Simulation summary

Compound  Symmetry  Case  Method  Remark  ²⁷Al isotropic hyperfine coupling constant [MHz]  ²⁷Al dipolar hyperfine coupling b (A_∥ = a_iso + 2b) [MHz]
θ-Al2O3  C2/m  F on O's site next to a vacancy of O, charge 0, spin 1/2, on the O site with 3 Al at a mean 1.83 Å and the O site with 3 Al at a mean 1.79 Å, about C1 symmetry, nucleus: Al with 2 O at 1.82 to 1.85 Å and 1 Al at 2.46 Å, with the most spin  DFT-HSE06  the isotropic part lacks core polarization  13.7  33.6
aluminium nitride (AlN)  -  boron–zirconium defect pair (B_Al–Zr_Al), charge 0, spin 1/2, about C1 symmetry, nucleus: Al with 4 N at 1.87 to 1.91 Å, 3.03 Å from the atom with the most spin  DFT-HSE06  the isotropic part lacks core polarization  38.1  0.41
cubic diamond (carbon)  -  aluminum–beryllium defect pair (Al_C–Be_C), charge 0, spin 1/2, about Cs symmetry, nucleus: Al with 6 C at 1.87 to 2.22 Å and 1 Be at 1.94 Å, part of the defect, 1.97 Å from the atom with the most spin  PBEsol on HSE06 geometries  the isotropic part lacks core polarization  -23.9  10.2
HfZrO4  Pc  Al on Zr's site next to W on Hf's site, polar orthorhombic phase, Hf and Zr in alternate (001) planes, charge +2, spin 1/2, about C1 symmetry, nucleus: Al with 6 O at 1.92 to 1.99 Å, part of the defect, 1.93 Å from the atom with the most spin  DD-PBE0 on HSE06 geometries  the isotropic part lacks core polarization  -26.6  0.94
HfO2  Pca21  Al on Hf's site next to interstitial H, charge -1, spin 1/2, about C1 symmetry, nucleus: Al with 6 O at 1.87 to 2.04 Å, part of the defect, 3.9 Å from the atom with the most spin  r²SCAN on HSE06 geometries  this charge is never the stable one; the electron may be partly the host's own; the isotropic part lacks core polarization  0.93  0.34